DFT results

Q: What does HISS give for ZrGa₂Al₃ (P4̄m2, #115)?
A: The computed band gap is 0.00 eV.

Task: estimate the hybrid DFT (HSE06) result for TiNb₃ (Immm, #71).
Answer: formation energy 0.04 eV per atom

Q: What does DFT (PBEsol) give for Ga₅NAs₄ (R3m, #160)?
A: The formation energy is -0.17 eV per atom.

Q: What does DFT (PBEsol) give for Ba₄PbO₅ (I4, #79) (+1% biaxial strain in the (001) plane) (remark: without LO-TO splitting)?
A: The highest zone-center phonon is 369 cm⁻¹.

Task: estimate the DFT (r2SCAN) result for MgPdZn₂ (I4/mmm, #139).
Answer: lattice constant a 3.797 Å, lattice constant c 8.198 Å, density 7.349 g/cm³ and mean distance to the nearest neighbour 2.685 Å

Task: estimate the hybrid DFT (HSE06) result for C40 CrSi2 (P6222) (+1.5% uniaxial strain along [11-20]).
Answer: lattice constant a 4.362 Å, lattice constant c 6.259 Å, density 5.182 g/cm³, mean distance to the nearest neighbour 2.435 Å, shortest distance from Si to its first shell of neighbours 2.430 Å and longest distance from Si to its first shell of neighbours 2.546 Å
When unstrained CrSi2 (P6222) is measured, a = 4.422 Å and the density is 4.99 g/cm³ (298 K, X-ray density).

Q: What does hybrid DFT (HSE06) give for Mg5Cd3C4 (P-43m)?
A: The volume is 14.3 Å³ per atom.

Q: What does DFT (LDA) give for Cs4Cd2SnSi (Amm2)?
A: The volume is 39.5 Å³ per atom.

Q: What does hybrid DFT (HSE06) give for MgTiTeO₆ (P312, #149)?
A: The computed smallest direct gap is 4.126 eV.

Q: What does DFT (r2SCAN) give for Au3In (Pmmn) (-3% uniaxial strain along [001], other dimensions held)?
A: The density of states within about 0.2 eV of the Fermi level is 0.302 states/eV per atom.

Task: estimate the EAM (force field) result for FeCo₄Pd (P3m1, #156).
Answer: shear modulus (Hill average) 52.81 GPa, Young's modulus (Hill average) 143.4 GPa, elastic constant C11 237.7 GPa, elastic constant C12 153.7 GPa, elastic constant C13 111.2 GPa and elastic constant C33 287.7 GPa

Task: estimate the DFT (PBEsol) result for HfSn₂PtS₈ (C2/m, #12) (remark: doubtful).
Answer: electron effective mass 0.39 electron masses